Computed values

Sn$_{3}$In$_{5}$ (P4/mmm), V$_{In}$ (q = 0) defect (site 3 of 3), 32-atom cell, Sn-rich growth conditions by SOGGA11 (remark: doubtful: it includes the strain energy of another functional's geometry) => E$_{f}$ 0.21 eV
HfZr3S8 (P2/m), sheet, 1 layer by r²SCAN+D3(BJ) => cleaving energy 0.34 J m-2
vacancy-ordered double perovskite rubidium hexachlorozirconate (Fm-3m), H$_{i}$ (q = 0) defect, 36-atom supercell, referenced to the pure elements by DFT (PBEsol) => E$_{f}$ 2.09 eV
NiYP (P6$_{3}$/mmc), Y$_{Ni}$ (q = 0) defect, 36-atom supercell, referenced to the pure elements by r2SCAN meta-GGA => E$_{f}$ 3.63 eV
Co$_{2}$P$_{2}$O$_{7}$ (cobalt pyrophosphate) (P2$_{1}$/c) by PBEsol+DMFT (remark: not the ground state) => largest paramagnetic-state d-shell local moment at long times 2.914 μB, maximum short-time (τ = 0) d-shell moment 2.929 μB
CuP$_{2}$BiSe$_{6}$ (R-3), freestanding sheet, number of layers: 1 by vdW-DF-cx => orientationally averaged effective hole mass (harmonic average) 0.965 m0
AlPt$_{5}$ (P4/mmm), (110) slab, 7.9 Å thick film by mBEEF (remark: doubtful: it includes the strain energy of another functional's geometry) => surface energy per unit area 1.89 J m-2
AlAu$_{2}$ (Fmmm) by r2SCAN meta-GGA => V/N 16.5 Å3/atom
Nb4C2SiGe (P-6m2) by r2SCAN meta-GGA => heat of formation -0.63 eV per atom
Ti2NbAl3 (P-3m1), W substituting for Nb, 1 in 6 by SevenNet-l3i5 (machine-learned potential) => ΔE$_{sub}$ -0.18 eV
Fe$_{3}$Ge (Pm-3m), Li$_{Fe}$ defect, 1 of 24 replaced by DFT (PBEsol) => DOS near E$_{F}$ (about ±0.4 eV) 0.885 states/eV per atom, spin polarization near the Fermi level -50.92 %, net spin magnetic moment per cell 47.13 μB, maximum atom-resolved spin moment 2.172 μB
SiC (silicon carbide) (R3m), freestanding sheet, number of layers: 1 by HSE06 hybrid DFT => ionisation energy 5.50 eV; vs expt.: SiC (phase not stated): ionisation energy 6.46 eV (p-type; sum of electron affinity and band gap)
In$_{2}$STe$_{2}$ (Imm2), (100) slab, 8.7 Å thick film by vdW-DF-cx (remark: doubtful: it includes the strain energy of another functional's geometry) => surface energy per unit area 0.42 J m-2
VCuAu (Ama2) by DFT (PBEsol) => DOS near E$_{F}$ (about ±0.4 eV) 0.954 states/eV per atom
FrLuSe2 (R-3m), (11-20) surface, 10.3 Å film by DFT (PBEsol) => surface energy per unit area 0.50 J m-2
Zn$_{4}$CaSr$_{3}$ (P4/mmm) by r2SCAN meta-GGA => lattice parameter a 3.845 Å, unit-cell edge length c 15.17 Å
Hf3RhAu2Al3 (P-62m), (10-10) surface, 11.5 Å film by PET-MAD-S 1.6 (machine-learned potential) => surface energy per unit area 2.08 J m-2
AlNi$_{2}$V (Fm-3m), (110) slab, 4.1 Å thick film by r2SCAN meta-GGA => E$_{vac}$ − E$_{F}$ 4.77 eV
Y2Sc3SiTe5 (C2/m) by HSE06 hybrid DFT (remark: doubtful: it includes the strain energy of another functional's geometry) => heat of formation -1.39 eV per atom
MnFe3Co3 (R3m) by r2SCAN meta-GGA => DOS near E$_{F}$ (about ±0.2 eV) 0.785 states/eV per atom, spin polarization near the Fermi level -60.14 %, maximum atom-resolved spin moment 3.383 μB
Zn$_{3}$AuSr$_{4}$ (Pmm2) by r²SCAN+SOC => DOS near E$_{F}$ (about ±0.4 eV) 0.739 states/eV per atom
In$_{5}$NP$_{4}$ (I-4), N$_{P}$ (q = 0) defect, supercell size: 30 atoms by HSE06 hybrid DFT => calculated largest energy gap near the Fermi level 0.605 eV, calculated energy gap between occupied and unoccupied states 0.605 eV
Fe$_{3}$Ru$_{6}$TiHf$_{2}$C$_{3}$ (C2/m) by r2SCAN meta-GGA => heat of formation -0.23 eV per atom
CuTbGe (P6$_{3}$mc) by DFT (PBEsol) => total magnetic moment per atom 1.99 μ_B/atom